DFT results

At the PBE+D3(BJ) level, trigonal Al4Li5 (P-3m1) (remark: doubtful: it includes the strain energy of another functional's geometry) shows a formation energy of -0.2 eV per atom.
According to r2SCAN, monoclinic ordered PtGe0.5Si0.5 (P2_1/m) has a density of states within about 0.4 eV of the Fermi level of 0.239 states/eV per atom.
At the PBEsol level, the (0001) surface of Sc2O3 (P-3m1) (11.1 Å film) shows an electron affinity of 3.1 eV.
At the PET-OMat-S (machine-learned potential) level, Se substituting for S in IrSbS (Pmn21) (1 in 8) shows a substitution energy of 0.1 eV.
At the vdW-DF2 level, the (100) orthorhombic MoTaC2 surface (Imm2) (4.4 Å film) shows a computed band gap of 0.0 eV.
According to PBE, monoclinic ordered Si0.875Ge0.125 (Cm) has a computed band gap of 0.4 eV.
At the MACE-MPA-0 (machine-learned potential) level, hexagonal silicon carbide (SiC) (P6_3/mmc) shows a formation energy of 0.6 eV per atom. When SiC (phase not stated) is measured, the formation enthalpy is -15 kcal/mol (298 K).
According to PBEsol, the (100) surface of RuO2 (P42/mnm) (4.5 Å film) has a mean distance to the nearest neighbour of 1.888 Å, a distance between the film's outermost nuclei of 3.959 Å and a shortest distance between two atoms of 1.885 Å.
According to SevenNet-0 (machine-learned potential), neutral antisite Ta on the Sb sublattice in monoclinic TaSbO5 (C2/m) (28-atom cell, from the pure elements) has a formation energy of -5.7 eV.
At the PBE0@PBE level, a neutral O interstitial in smithsonite (ZnCO3) (R-3c) (40-atom cell) shows a computed widest gap near the Fermi level of 6.475 eV and a computed gap between filled and empty levels of 6.475 eV.
According to PBE, cubic nickel(II) sulfide (NiS) (Fm-3m) has a density of states within about 0.2 eV of the Fermi level of 0.660 states/eV per atom and a mean Fermi velocity of 6.871 10⁵ m/s.
At the PBEsol level, Al substituting for Ni in NiO (Fm-3m) (25% Al) (remark: not the ground state) shows a lattice constant a of 4.108 Å, a mean distance from the doped site to its 6 nearest neighbours of 2.054 Å and a change in volume per atom of 0.830 %.
According to r2SCAN, the (010) orthorhombic AlIn2As2Sb surface (Imm2) (4.3 Å film) has an ionization energy of 4.9 eV.
At the PBEsol level, the (10-10) trigonal Bi2YLi3 surface (P-3m1) (8.1 Å film) shows an ionization energy of 3.6 eV.
At the PBEsol+D3 level, a (110)-oriented surface of cubic potassium iodide (KI) (Pm-3m) (6.1 Å film) shows an ionization energy of 5.2 eV. In experiments on KI (Fm-3m), the ionisation energy is 7.3 eV (photoemission threshold).
At the PBE level, the (100) orthorhombic Pd2MoNbSi2 surface (Pmn2_1) (7.4 Å film) shows a computed band gap of 0.0 eV.